Simulation summary

Task: estimate the WC result for Ga₂Sb [P6₃/mmc, no. 194].
Answer: theoretical bandgap energy 0.00 eV

Q: What does DFT (r2SCAN) give for Al₂BP₂As [I-4m2, no. 119] (uniaxial strain ε = -1% along [100])?
A: The E(ε) − E(0) is 0.955 meV/atom and the longitudinal stress in uniaxial tension (+) or compression (−) is -1.677 GPa.